Calculated properties

Zr<sub>2</sub>GeSeS<sub>4</sub> in R3m, No. 160, start: r²SCAN by G₀W₀@r²SCAN -> minimum direct band gap E<sub>g</sub> (G0W0 on r2SCAN) 2.10 eV, smallest vertical gap minus band gap by single-shot GW on r2SCAN orbitals 0.50 eV
Ti<sub>16</sub>B<sub>31</sub>C in P-6m2, No. 187 by r2SCAN meta-GGA -> calculated density 4.55 g/cm³, energy relative to competing phases 20 meV per atom, crystal binding energy relative to isolated atoms 6.80 eV/atom, N(E<sub>F</sub>) 0.16 per eV per atom